rhombohedral Sb<sub>2</sub>Se<sub>3</sub>, no spin; r2SCAN+rVV10; ρ<sub>calc</sub>: 5.86 g/cc; cohesive energy: 2.99 eV atom⁻¹ [experimental value: Sb2Se3 (Pnma): cohesive energy = 2.82 eV per atom (heats of formation); Sb2Se3 (orthorhombic, Pnma): density = 5.81 g/cm³ (298 K)]
V<sub>3</sub>W (Fm-3m, #225); r2SCAN; ρ<sub>calc</sub>: 9.98 g/cc; energy relative to the most stable decomposition products: 1 meV/atom; cohesive energy: 5.54 eV atom⁻¹; density of states at the Fermi level: 1.20 per eV per atom
Hg<sub>4</sub>Ti<sub>8</sub>N<sub>7</sub> (P-3m1, #164); r2SCAN; ρ<sub>calc</sub>: 8.91 g/cc; energy relative to the most stable decomposition products: 51 meV/atom; cohesive energy: 5.27 eV atom⁻¹; density of states at the Fermi level: 0.46 per eV per atom
B<sub>6</sub>AsP<sub>5</sub> (C222, #21); r2SCAN; ρ<sub>calc</sub>: 3.40 g/cc; energy relative to the most stable decomposition products: 11 meV/atom; cohesive energy: 5.16 eV atom⁻¹
W<sub>2</sub>N<sub>3</sub> (Cm, #8); r2SCAN; ρ<sub>calc</sub>: 12.52 g/cc; energy relative to the most stable decomposition products: -112 meV/atom; cohesive energy: 6.62 eV atom⁻¹; density of states at the Fermi level: 0.02 per eV per atom
Li<sub>3</sub>Ti<sub>5</sub>Ir<sub>3</sub>Pt<sub>2</sub>Sn<sub>5</sub> (I-4m2, #119); r2SCAN+rVV10; ρ<sub>calc</sub>: 10.03 g/cc; energy relative to the most stable decomposition products: 9 meV/atom; cohesive energy: 5.35 eV atom⁻¹
Ba5Sr12ZnFe12N24 (P1); r2SCAN; ρ<sub>calc</sub>: 4.66 g/cc; energy relative to the most stable decomposition products: 53 meV/atom; cohesive energy: 4.40 eV atom⁻¹
ZnFeCr<sub>4</sub>O<sub>8</sub> (F222, #22); r2SCAN+U; ρ<sub>calc</sub>: 5.19 g/cc; energy relative to the most stable decomposition products: 1 meV/atom
ZrTaC2 (I41/amd); r2SCAN; ρ<sub>calc</sub>: 10.27 g/cc; energy relative to the most stable decomposition products: 31 meV/atom; cohesive energy: 8.06 eV atom⁻¹; density of states at the Fermi level: 0.28 per eV per atom
BaSrCa3V3O13 (P-3); r2SCAN+U; ρ<sub>calc</sub>: 3.80 g/cc; energy relative to the most stable decomposition products: 42 meV/atom
SrTh5Sb3 (Pm); r2SCAN+rVV10; ρ<sub>calc</sub>: 9.43 g/cc; energy relative to the most stable decomposition products: 186 meV/atom; cohesive energy: 5.30 eV atom⁻¹; density of states at the Fermi level: 0.75 per eV per atom
ScMg5 (Cmmm); r2SCAN; ρ<sub>calc</sub>: 2.03 g/cc; energy relative to the most stable decomposition products: 9 meV/atom; cohesive energy: 2.11 eV atom⁻¹; density of states at the Fermi level: 0.56 per eV per atom